Compound & Symmetry & System & Functional & Remark & Result \\
\hline
tetragonal Al$_3$Ru$_2$ & #139 & Cd$_{Al}$ center (next to 9 Al and 5 Ru), 1 in 27 & optB88-vdW & doubtful: it includes the strain energy of another functional's geometry & substitutional energy 2.5 eV \\
(010)-oriented orthorhombic O$_4$SnTi surface & #65 & 10.0 Å film & rigid-ion Morse (force field) & - & surface formation energy 1.9 J m-2 \\
RbAlHf2S5O & Cm, #8 & - & DFT-PBE & - & calculated largest energy gap near the Fermi level 1.034 eV; calculated highest occupied to lowest unoccupied eigenvalue gap 1.034 eV \\
trigonal Al$_2$As$_3$In & #156 & Mg$_{Al}$ center (site 1 of 2), under -1% of biaxial strain in the (0001) plane ({111} on the underlying cubic axes), 1 in 8 & DFT-PBE & - & substitutional energy 0.5 eV \\
GaAl2H9 & P-3m1 & - & PET-MAD-S 1.6 (machine-learned potential) & - & volume per atom 10 A^3/atom \\
tetragonal ordered Sn$_{0.25}$Si$_{0.25}$Ge$_{0.5}$ & #115 & - & SevenNet-0 (machine-learned potential) & - & volume per atom 25 A^3/atom \\
L1₁-ordered CuPt & - & O$_{i}^{0}$ center, 32-atom cell & DFT-PBE & - & electronic density of states near the Fermi level (within about 0.4 eV) 0.591 states/eV per atom \\
monoclinic ordered Mg$_{0.5}$Hg$_{0.5}$I$_2$ & #11 & 2D sheet, 1 layer & HSE06@PBE & - & calculated band gap 2.9 eV \\